DFT results

| Crystal | Space group | Method | Result |
|---|---|---|---|
| BaPbLaI7 | C2/m | DFT-HSE06 | calculated lowest direct bandgap 3.58 eV |
| CrTiTaO6 | P42nm | r²SCAN+U | D_calc 6.48 g/cm^3; formation energy ΔEcp relative to the most competing phases -1 meV per atom |